First-principles data

Within r2SCAN on HSE06 geometries, a S dopant on an O site complexed with a N dopant on an O site in baddeleyite-type hafnium(IV) oxide (charge 0, spin 1/2, on the O site with 4 Hf at a mean 2.20 Å and the O site with 3 Hf at a mean 2.08 Å, about C1 symmetry, nucleus: O with 4 Hf at 2.14 to 2.25 Å, 2.61 Å from the atom with the most spin) (remark: this charge is never the stable one) is found to have a ¹⁷O NQCC of -0.61 MHz and an atomic spin population (Voronoi partitioning) of 0.025 electrons. a perfect crystal of hcp Ru (uniaxial extension normal to (10-13), 0 K, transverse dimensions held constant, no shearing, minimal periodic cell forbids slip, + = tension) was studied in r²SCAN, where its normal stress σn (ε = 13.5%) equals 39.2 GPa, its normal stress σn (ε = 15%) equals 37.5 GPa, its normal stress σn (ε = 18%) equals 35.0 GPa and its normal stress σn (ε = 21%) equals 33.5 GPa. Within r2SCAN with HSE06 band edges, an Ag interstitial defect in Ta₃N₅ (tritantalum pentanitride) (Cmcm) (remark: a lower state may be missing; a charge may not be stable; a further charge may be stable) is found to have a highest stable defect charge state of 3 e. Within r²SCAN, Re segregant at the Ti-terminated Cu(111)/TiN(111) coincidence interface (area per solute 0.66 nm², supercell with 4:3 surface cells, rotation angle 30°, in-plane strains in TiN of -2.4% and -2.4%) (remark: not checked against measurements; an idealized interface, with no sites tried inside the TiN) is found to have a solute binding energy at the most stable site relative to a substitutional site in bulk Cu, negative if bound of -1.17 eV.